Calculated properties

crystal, symmetry, system, method, result
Ni2Co2RuSi10, R3m, +2.4% uniaxial strain along [0001], PBEsol, "density of states within about 0.4 eV of the Fermi level 0.269 states/eV per atom; energy relative to the unstrained cell 5.339 meV/atom; uniaxial stress, positive in tension 5.667 GPa"
barium cuprate, Cmmm, -, PBEsol, lowest optical phonon at the zone centre (negative if imaginary) 67.04 cm⁻¹
AlHf4C3, P63/mmc, -, r2SCAN, volume 14.5 Å³ per atom
Sn2GeS6, R-3, -, optPBE-vdW, electron effective mass 0.45 electron masses